Simulation summary

1. hafnium(IV) oxide (space group Pca2_1, #29), magnesium–magnesium defect pair (Mg_Hf–Mg_Hf), charge -1, spin 1/2, about C1 symmetry, nucleus: O with 3 Hf at 2.12 to 2.21 Å and 1 Mg at 2.16 Å, 2.99 Å from the atom with the most spin: PBEsol on HSE06 geometries (remark: this charge is never the stable one; the electron may be partly the host's own) ¹⁷O isotropic hyperfine coupling constant -4.39 MHz, axial component of the ¹⁷O hyperfine tensor, (A∥ − A_iso)/2 -6.51 MHz, ¹⁷O quadrupole coupling constant 1.22 MHz, Voronoi spin population of the atom 0.040 electrons